Computed values

Compound & Space group & Case & Method & Remark & Result \\
\hline
Hf(NH$_2$)* → Hf(NH)* + H* on Hf/N-terminated HfN(100) & - & - & harmonic transition-state theory on r²SCAN+rVV10//rev-vdW-DF2 & the same calculation in rev-vdW-DF2 missed its lab check on barriers; the program warned about an electronic state; the barrier may be too low, as DFT didn't follow the whole path & log₁₀ of the forward rate constant k$_f$ (s⁻¹) at 200 °C 6.0; log₁₀ of the forward rate constant k$_f$ (s⁻¹) at 300 °C 7.2; log₁₀ of the forward rate constant k$_f$ (s⁻¹) at 400 °C 8.1; log10 of the reverse rate constant in s⁻¹ at 300 °C, per site at unit coverages 0.4 \\
diamond (Fd-3m) with 0.781% of the C atoms replaced by N (1.4×10²¹ cm⁻³) & - & periodic dopant array, charge state q = 0, cell fixed to the undoped r2SCAN lattice, local symmetry 3m, no SOC & TASK on r²SCAN geometries & not checked against measurements & ΔE$_{VBM}$ (doped − undoped, lowest sublevel, minority spin) -0.046 eV; share of the valence-band-edge spectral weight in its lowest-energy split component (minority spin) 66 %; minority-spin VB edge shift (doped − undoped), second-lowest split level 0.092 eV; minority-spin spectral weight carried by the second-lowest level arising from the splitting of the valence band maximum (VBM) 31 % \\
amorphous InGaZnO4 of low density (5.53 g/cm³) & - & O atom (bonded to 2 In and 1 Ga at 1.83 to 2.13 Å), defect-free, quenched sample 4 & HSE06 on r²SCAN geometries & such values missed their lab check; a learned potential made the glass & ¹⁷O C_Q 6.09 MHz \\
Ir(OH)$_2$(g) dissociating to Ir(OH)(g) and OH(g) & - & - & B2GP-PLYP-D3(BJ)//ωB97X-D3(BJ) & not checked against measurements; a ground state's spin is unsure & 0 K bond dissociation energy 3.91 eV \\
gaseous SiBr(OMe)3 & - & name: bromotrimethoxysilane & binary-encounter-Bethe (BEB) theory on Hartree-Fock orbitals with an ωB97M-V threshold & not checked against measurements & σ$_{ion}$ (total, electron impact, 100 eV) 18.2 Å²; σ$_{ion}$ (total, electron impact, 200 eV) 14.8 Å²; σ$_{ion}$ (total, electron impact, 500 eV) 8.83 Å²; σ$_{ion}$ (total, electron impact, 1000 eV) 5.39 Å² \\
clean Si(001)-(2×1) with one P substituted at the closest like top-layer site that is not bonded to the reaction site & - & reaction AsH3(g) → AsH2* + H* (dissociative adsorption) at the two atoms of one dimer (bare Si and bare Si), 2.36 nm² slab cell & r²SCAN+rVV10 & this method missed its lab check on barriers; the adsorbed state is at another site & E$_a$ from the adsorbed state 0.64 eV \\
gallium(III) nitride & P6$_3$mc & Te substituting for N at the I2 intrinsic stacking fault on (0001), defect charge of +1 & HSE06 on r²SCAN geometries & not checked against measurements & dopant segregation energy at the site closest to the fault plane, taken from the side of the polar fault with the lower dopant energy, negative values meaning segregation is favored -0.060 eV; minimum segregation energy over sites near the planar fault, for the side of the polar fault on which the defect has the lower energy, negative if bound to the fault -0.060 eV \\
amorphous Ga-Zn oxide (Ga:Zn = 5:1) & - & Ga atom (with a share of the trapped electrons; neighbours O at 1.95, 1.97, 1.99 and 2.17 Å; nearest metal Ga at 2.48 Å; 2.61 Å from the defect) at interstitial H (charge -1; as a hydroxyl; nearest metals Ga at 2.3 Å, Zn at 2.4 Å, Ga at 2.5 Å, Ga at 2.6 Å and Ga at 2.7 Å) & r²SCAN & not checked against measurements; a learned potential made the glass; metals trap two of the electrons, and in HSE06 such forms are almost never as stable as charge +1; includes a lasting rearrangement of the glass; without the cell's charged background, about 0.2 eV higher per unit of positive charge; with the core hole its sign may differ & initial-state Ga 1s core-level binding energy shift relative to the Ga average in the defect-free film 0.47 eV; initial-state chemical shift of the Ga 1s XPS binding energy from the same atom's defect-free value 0.27 eV \\
Sn substituting for Ga, with H added, near the a-Al$_2$O$_3$/a-InGa$_3$Zn$_2$O$_8$ interface & - & a-InGa$_3$Zn$_2$O$_8$ side of interface 1, d = 0.7 Å & r²SCAN & one site in one model; the glass itself may hold the carrier; an unsure charge correction; the same calculation in HSE06 missed its lab check & E$_t$ − E$_v$ (+2/0), a-InGa$_3$Zn$_2$O$_8$ 1.70 eV \\
polar Pca2₁ phase of ZrO$_2$ with 6.25 cat.% Mg and compensating vacancies on 3.12% of O sites & - & Zr$_{30}$Mg$_2$O$_{62}$ SQS (one configuration), (001) film, in-plane strain 0% biaxial, single domain, long axis labelled 1, polarization axis labelled 3 with its sense taken from the fluorite parent & r²SCAN & not checked against measurements & stiffness matrix element C44 60 GPa; stiffness matrix element C55 61 GPa; stiffness matrix element C66 86 GPa \\
WSi2 & I4/mmm & C on Si's site at the stacking fault on (110), with a shift of 1/4[1-11] & r²SCAN & - & magnetic moment of C at the site nearest the fault plane 0.13 μB \\
diamond-cubic Ge & Fd-3m & vacancy of Ge next to interstitial F, at the measured lattice, charge -2, spin 1/2, about C1 symmetry, nucleus: Ge with 4 Ge at 2.46 to 2.54 Å, 5.61 Å from the atom with the most spin & HSE06 & probably depends on the cell's size; sensitive to the k-mesh; the isotropic part lacks core polarization & ⁷³Ge A-tensor principal component with the smallest absolute value -28.7 MHz; intermediate-magnitude principal value of the ⁷³Ge hyperfine tensor -29.4 MHz; largest-magnitude principal value of the ⁷³Ge hyperfine tensor -38.0 MHz \\
hydroxylated (101) face of α-cristobalite (SiO$_2$) bearing 4.9 Q³ silanols per nm² & - & etch step (*O)HfF3 + HF(g) → *OH + HfF4(g) (HF breaking the last Hf-O back bond; once the site has reacted with 2 HF; Hf in place of the reacting Si atom; the site also has a dative bond to *OH), periodic slab with a lateral area of 1.63 nm² & rev-vdW-DF2//r²SCAN+rVV10 & not checked against measurements; the reference surface relaxed to a lower form & energy of adsorption before reaction (negative = favourable) -0.69 eV; overall reaction energy (isolated reactants to isolated products) 0.69 eV; reaction energy from separated reactants to separated products at the most favorable site found 0.57 eV; reaction energy ΔE$_r$ (free reactants to adsorbed products, desorption excluded) -0.65 eV; desorption energy of the gas-phase product 1.34 eV \\
magnesia & - & boron in an interstitial position (B$_\text{i}$), q = +3, without phonon-carrier scattering & PBEsol (partly with r²SCAN force constants) + T-matrix and Boltzmann transport & the same calculation in r2SCAN missed its lab check on dopants that give free carriers; the defect's scattering is probably a little low & defect concentration for a 10% reduction in lattice thermal conductivity at 300 K 1.6e+19 cm⁻³; defect concentration for a 50% reduction in lattice thermal conductivity at 300 K 2.3e+20 cm⁻³ \\
Si(111), with one F on each top Si atom & - & etch step ClF(g) → Cl (on the site's own Si) + F (on the site's own Si), with the surface's Si-Si (the named bond) and Si-F parted (the first reaction of ClF near the Si-Si back bond of (*Si)3SiF), 1.15 nm² cell & HSE06-D3(BJ)//r²SCAN+rVV10 with a ωB97M-V cluster correction & not checked against measurements & adsorption energy of the reactant in the initial state, negative when bound -0.10 eV; reaction energy relative to the separated reactants -4.00 eV \\
4H-SiC (space group P6₃mc) in which P replaces 6.25% of the Si atoms (3.0×10²¹ cm⁻³) & - & ordered array of neutral impurities on quasi-cubic (k) sites, 4 nearest-neighbor C, pure host's r2SCAN lattice, local symmetry 3m, spin-orbit coupling neglected & TASK on r²SCAN geometries & not checked against measurements; another form is close in energy, and other methods may prefer it & E$_F$ relative to the CB edge (undoped host, equal number of excess electrons, jellium countercharge) 0.613 eV \\
monoclinic (P21/c) ZrO2 with Nb on 12.5% of the cation sites and N on 6.25% of the anion sites & - & stress-free, one quasi-random Zr28Nb4O60N4 cell & GGA-PBEsol & not checked against measurements & energy relative to the polar o-phase (Pca2_1) -63.1 meV per formula unit \\
niobium arsenide & I4$_1$md & free-standing [110] NW (diameter 0.8 nm), 14-atom Nb$_7$As$_7$ repeat unit, axial transport at 300 K & RPBE on rescaled r²SCAN geometries & not checked against measurements; partly reconstructed from the ideal cut & ballistic conductance at E − E$_F$ = -0.2 eV 2.84 G₀; ballistic conductance at E − E$_F$ = -0.1 eV 2.80 G₀; ballistic conductance at E − E$_F$ = +0.1 eV 2.96 G₀; ballistic conductance at E − E$_F$ = +0.2 eV 3.26 G₀ \\
scission of chemisorbed CHCHCHCHC into adsorbed CHCHCHC and adsorbed CH on CsCl-type RuSi(110) with Ru/Si termination & - & - & harmonic transition-state theory on optB88-vdW//rev-vdW-DF2 & the same calculation in rev-vdW-DF2 missed its lab check on barriers; a lower minimum than the products' lies just after the saddle & log10 of the reverse rate constant in s⁻¹ at 300 °C, per site at unit coverages 9.2 \\
zinc-blende InP & F-43m & Re on In's site, neutral, 1e20 defects/cm³ & PBEsol (partly with r²SCAN force constants) + T-matrix and Boltzmann transport & the same calculation in r2SCAN missed its lab check; from a small supercell, whose images affect the defect strongly & lattice thermal conductivity at 300 K with defect scattering from the mass difference only 28.1 W/(m·K); lattice thermal conductivity κ$_L$ at 300 K including only the force-constant perturbation of the defect 28.1 W/(m·K) \\
the gas-phase reaction SiMe(OMe)3 + NH3 → Si(NH2)(OMe)3 + CH4 & - & - & transition-state theory on CCSD(T)//PBE0-D3(BJ) & not checked against measurements; the barrier from the reactants' complex may be much higher & log10 of the rate per molecule in s⁻¹ at a co-reactant partial pressure of 100 Pa and 200 °C -22.3; log10 of the rate per molecule in s⁻¹ at a co-reactant partial pressure of 100 Pa and 300 °C -18.1; log10 of the rate per molecule in s⁻¹ at a co-reactant partial pressure of 100 Pa and 400 °C -15.1 \\
amorphous In-Zn oxide (In:Zn = 2:1) & - & In atom (neighbours O at 2.12, 2.15, 2.19, 2.21, 2.26 and 2.43 Å; nearest metal Zn at 3.11 Å; 5.46 Å from the defect) at an O vacancy holding one H (charge 0; as H on metal; the missing O was bonded to 4 In; nearest metals In at 2.0 Å, In at 2.2 Å, In at 2.2 Å, In at 2.7 Å and Zn at 3.6 Å) & HSE06 on r²SCAN geometries & not checked against measurements; a learned potential made the glass; it may ionize in a larger cell; this method's Ga and In couplings were 30 to 70% too small in two measured radicals; the isotropic part lacks core polarization; this form is never the stable one in HSE06 & ¹¹⁵In Fermi contact hyperfine coupling 95.0 MHz; smallest-magnitude principal value of the ¹¹⁵In hyperfine tensor 93.0 MHz; principal hyperfine parameter A$_{ii}$ of ¹¹⁵In (second largest in magnitude) 93.0 MHz; principal value of A(¹¹⁵In) with the largest magnitude 100 MHz \\
o-phase Hf$_{0.5}$Zr$_{0.5}$O$_2$ with W(001) top and bottom electrodes and 6.0 added O per nm² & - & W atom (bonded to 14 W at 2.69 to 3.27 Å; 3.2 Å into the electrode from the electrode's outer plane that the polarization points towards) in a stack & r²SCAN ΔSCF & atoms' shifts narrowly missed their lab check; one small model of the interface; the stack has a lower, rebuilt form & W 4f7/2 XPS peak position in binding energy (E$_F$ = 0, calibrated to one measured peak) 30.98 eV; W 4f core-level shift relative to the mean binding energy inside the electrode 0.00 eV \\
surface decomposition of CH$_3$CH(CH$_3$)OH* to CH$_3$CH(CH$_3$)O* + H* on the Al termination of Al$_3$Ti(110) & - & - & RPBE//rev-vdW-DF2 & not checked against measurements & energy of reaction with all species adsorbed separately -0.60 eV \\
surface decomposition of SiCl$_4$* to SiCl$_3$* + Cl* on the Si termination of TaSi$_2$(10-12) & - & - & harmonic transition-state theory on RPBE//rev-vdW-DF2 & - & log10 of the reverse rate constant in s⁻¹ at 300 °C, per site at unit coverages 0.8; log10 of the reaction probability per gas-surface collision at 300 °C -12.6 \\
bare Mo(110) surface & - & Mo(CO)6 adsorbed on a full inhibitor layer of isopropanol (bound by iPrOH → C3H7O* + ½ H2; 3.9 per nm²), less one molecule per cell,, lateral cell area: 1.54 nm² & transition-state theory on optB88-vdW//r²SCAN+rVV10 & not checked against measurements; with estimated vibrations & log10 k$_{des}$ (k$_{des}$ in s⁻¹) for desorption of the intact molecule at 150 °C 11.8 \\
amorphous oxide with a metal composition of In:Ga:Zn = 2:1:3 & - & In atom (neighbours O at 2.09, 2.20, 2.24, 2.27 and 2.31 Å; nearest metal Zn at 2.96 Å; 1.83 Å from the defect) at an O vacancy holding one H (charge 0; as H on metal; the missing O was bonded to 2 In, 1 Ga and 1 Zn; nearest metals In at 1.7 Å, In at 1.8 Å, Ga at 2.5 Å, Zn at 2.6 Å and Zn at 3.2 Å) & LAK on r²SCAN geometries & a learned potential made the glass; this form is never the stable one in HSE06 & integrated s spin density within the atom's PAW sphere 0.051 electrons; p component of the local spin magnetization in the PAW sphere 0.054 electrons; atomic d spin population ρ$_d$ within the PAW radius 0.015 electrons \\
CaHfO$_3$ perovskite & - & biaxially strained (111) film, ε = +2%, space group P21/c & HSE06 on r²SCAN+rVV10 geometries & not checked against measurements & theoretical energy gap 6.12 eV \\
tetragonal zirconium dioxide & - & cobalt in an interstitial position (Co$_\text{i}$), chemical potentials referenced to the elemental phases & r²SCAN with HSE06 band edges & a lower state may be missing; not checked against measurements & energy of defect formation with the Fermi level at the gap centre 2.05 eV; thermodynamically stable charge state at E$_F$ = E$_{VBM}$ + E$_g$/2 2 e \\
beta-silicon nitride & - & antimony atom occupying a silicon lattice site (Sb$_\text{Si}$), total spin moment of 0 μB in the +1 charge state and 1 μB in the 0 charge state & HSE06 & one charge is never the lowest (negative U); such values missed their lab check & spectral width of the emission at T = 0 K (e⁻ capture, initial q = +1) 0.53 eV; emission FWHM at 0 K for hole capture in charge state 0 0.60 eV \\
gadolinium and niobium co-doped ZrO$_2$, monoclinic P21/c polymorph, 12.5% and 12.5% of cation sites respectively & - & no applied stress, one SQS realization with cell contents Zr$_{24}$Gd$_4$Nb$_4$O$_{64}$ & r²SCAN+rVV10 & not checked against measurements & shortest axis of the pseudocubic unit cell 5.139 Å; intermediate pseudocubic lattice parameter 5.266 Å; longest pseudocubic lattice parameter 5.287 Å \\
Hf-N cleavage by aqueous OH⁻ etchant on surface-oxidized Hf nitride (surface cluster model Hf(OH)$_3$-NH$_2$) & - & with 3 extra water molecules treated explicitly, 1 mol L⁻¹ etchant, via hydrolysis & ωB97M-V/C-PCM//B3LYP-D4 & this method missed its lab check; the metal has fewer neighbors than in many solids, so may react far more easily than its film; the metal may hold too few waters; ωB97M-V's barriers on metals are below measured ones & Gibbs free energy barrier at 25 °C (largest rise from the reactants or any preceding minimum) 50.3 kJ/mol; log10 of the pseudo-first-order Eyring rate constant per bond in s⁻¹ at 25 °C and 1 mol/L etchant 4.0 \\